DFT results

interstitial O in amorphous In-Ga-Zn-O with an In:Ga:Zn atomic ratio of 5:1:6, at a site where it rests at charge 0 as a peroxide ion, with O bonded to In at 2.17 Å, Zn at 2.21 Å, In at 2.55 Å, and O bonded to In at 2.13 Å, In at 2.38 Å, In at 2.41 Å | HSE06 hybrid DFT (remark: a learned potential made the glass; not checked against measurements, and a related check on crystals missed; a single hole may be bound too weakly; one site in one model) | effective correlation energy U -0.80 eV
substitutional N at the O site in a-InGaZnO with In:Ga:Zn = 4:2:3, O site, d(In–O) = 2.07, 2.10, 2.17 Å in the defect-free cell | HISS (remark: a learned potential made the glass; not checked against measurements, and a related check on crystals missed; a single hole may be bound too weakly; one site in one model) | effective correlation energy U 0.53 eV
low-density amorphous InGaZnO4 (4.75 g/cm³) with one O atom replaced by N, first shell of the O site before the defect is introduced: Ga at 1.83 Å, In at 2.10 and 2.21 Å | r2SCAN meta-GGA (remark: a learned potential made the glass; not checked against measurements, and a related check on crystals missed; a single hole may be bound too weakly; one site in one model) | effective correlation energy U 1.16 eV
an O vacancy near the interface of SiO2 on 4H-SiC(1-100), 4.6 Å into the amorphous SiO2 from interface 2, at a site bonded to 2 Si | HSE06 hybrid DFT (remark: one site in one model; this method missed its lab check) | effective correlation energy U (charge 0) 1.29 eV | effective correlation energy U (charge -1) 0.42 eV
O2 molecule at an interstitial site in amorphous InGaZnO with an In:Ga:Zn ratio of 1:2:1, void-adjacent site where it sits as triplet O2 in charge state 0, neither O bonded to a metal | r2SCAN meta-GGA (remark: a learned potential made the glass; not checked against measurements, and a related check on crystals missed; one site in one model; includes a lasting rearrangement of the glass) | effective correlation energy U -0.33 eV
H interstitial near the o-Hf0.5Zr0.5O2(100)/a-SiO2 interface, host a-SiO2, depth from interface 2: 2.7 Å, bonded neighbors: 1 O at q = +1, 1 Si and 1 Zr at q = -1 | TASK (remark: one site in one model; its depth differs with its charge; the same calculation in HSE06 missed its lab check) | effective correlation energy U (charge 0) -3.83 eV
an interstitial O2 molecule in amorphous Ga-Zn oxide (Ga:Zn = 1:5), at a site beside a void where it rests at charge 0 as a triplet O2 molecule, with O bonded to Zn at 2.40 Å, and O bonded to no metal | r2SCAN meta-GGA (remark: a learned potential made the glass; not checked against measurements, and a related check on crystals missed; one site in one model) | effective correlation energy U 0.31 eV
V_N near the a-Al2O3/a-Si3N4 interface, distance to interface 2 = 0.2 Å, in a-Si3N4, nearest neighbors 2 × Al, 2 × Si | HSE06 hybrid DFT (remark: one site in one model; this method missed its lab check) | effective correlation energy U (charge 0) 0.57 eV